HSE06 hybrid DFT gives a N-on-O substitution paired with a Ta-on-Hf substitution in polar orthorhombic hafnia (Pca2_1, No. 29) (charge +1, spin 1/2, on the O site with 3 Hf at a mean 2.10 Å, about C1 symmetry, nucleus: Hf with 6 O at 2.03 to 2.24 Å and 1 N at 2.26 Å, 2.26 Å from the atom with the most spin) (remark: hardly checked against measurements for such a metal; the electron may be partly the host's own; the isotropic part lacks core polarization) an A_iso(¹⁷⁷Hf) of -17.6 MHz and a ¹⁷⁷Hf anisotropic hyperfine parameter b (A∥ = a + 2b) of -0.38 MHz.